compound & symmetry & system & method & net spin moment of the cell [μB] & largest spin moment on one atom [μB] \\
\hline
Be2Zn3SSe4 & I-4m2 & As substituting for S, 1 in 5 & r2SCAN+D3(BJ)-ATM & 1 & 0.303 \\